## tetragonal Ta2PtAl (P4mm, tetragonal)
DFT (r2SCAN) results
nearest-neighbour Pt–Al distance: 2.62 Å
nearest-neighbour Ta–Al distance: 2.83 Å
smallest tantalum–tantalum separation d_min: 2.84 Å

## CsAgCdF6 (Imma)
DFT (r2SCAN) results
nearest-neighbour Ag–F distance: 1.94 Å
nearest-neighbour Cd–F distance: 2.18 Å
nearest-neighbour Cs–F distance: 2.90 Å